Computed values

We ran r2SCAN+U on nickel(II) tellurite [No. 62] and found that its shear modulus is 66 GPa and its Young's modulus is 166 GPa.